Calculated properties

We ran r²SCAN+rVV10 on Cs2ZnSiS4 (Fddd, #70) and found that its nearest neighbours (Si–S) is 2.14 Å, its nearest neighbours (Zn–S) is 2.33 Å and its nearest neighbours (Cs–S) is 3.53 Å.

We ran r²SCAN on MgGa2 (Pbam, #55) and found that its electrons per atom (filled shells, Ga 4s) is 1.2, its band centre from the Fermi level (filled shells, Ga 4s) is -6.63 eV, its electrons per atom (filled shells, Ga 4p) is 2.5 and its band centre from the Fermi level (filled shells, Ga 4p) is -3.57 eV.

When Y2SiP (Cmcm, #63) is calculated with r²SCAN, the reflectance (450 nm) is 39 %, the reflectance (550 nm) is 36 %, the reflectance (633 nm) is 38 % and the reflectance (650 nm) is 39 %.

When TiNb3In2C2 (P3m1, #156) is calculated with r²SCAN, the volume is 16 Å³ per atom.